Simulation summary

compound, case, theory, remark, "coverage-induced shift of the transition-state energy from its clean-surface value, both relative to the gas phase [eV]"
MoF6* dissociation to MoF5* + F* on Si/Mo(110) with 10.7 Si atoms/nm², 1.12 nm² cell, optB88-vdW//rev-vdW-DF2, "the same calculation in rev-vdW-DF2 missed its lab check on clean surfaces' barriers; the surface itself rearranges; only an estimate, as no saddle converged; the clean surface's value is doubtful; further bonds break past the saddle", 0.22
the reaction Ru(chd)(CO)3* → Ru(cyclo[CH2CHCHCHCHCH])(CO)3* + H* on Ru(0001) precovered with 7.5 CO per nm², "1.59 nm² cell, chd: 1,3-cyclohexadiene", RPBE//rev-vdW-DF2, "the barrier may be too high, as the path starts above the reactants' lowest state; it binds differently on the clean surface; the clean surface's cell may differ in width", 2.89
scission of surface-bound RhH(PF3)4 into surface-bound RhH(PF3)3 and PF3 on Rh(111) predosed with P to 5.1 atoms/nm², 1.57 nm² cell, r2SCAN+rVV10//rev-vdW-DF2, the same calculation in rev-vdW-DF2 missed its lab check on clean surfaces' barriers; the slab's lower magnetic state isn't used; it binds differently on the clean surface; the clean surface's cell may differ in width; the clean surface's value is doubtful, 2.56